UPtGe [#109]
functional: DFT (r2SCAN)
largest atomic moment: 2.43 μB
magnetisation: 0.00 T
size of the spin polarisation at Fermi level: 0.0 %
lead of parallel spins over the best other order: -26 meV per magnetic atom

LaI<sub>2</sub> [#216]
functional: r2SCAN+rVV10
remark: the magnetic order is undecided
largest atomic moment: 0.18 μB
magnetisation: 0.04 T
size of the spin polarisation at Fermi level: 39 %
lead of parallel spins over the best other order: 7 meV per magnetic atom

Th<sub>2</sub>Co<sub>15</sub>Ni<sub>2</sub> [#166]
functional: DFT (r2SCAN)
largest atomic moment: 1.84 μB
magnetisation: 1.17 T
size of the spin polarisation at Fermi level: 68 %
lead of parallel spins over the best other order: 157 meV per magnetic atom

CrCl [#13]
functional: r2SCAN+U
largest atomic moment: 3.52 μB
magnetisation: 0.00 T
lead of parallel spins over the best other order: -402.9 meV per magnetic atom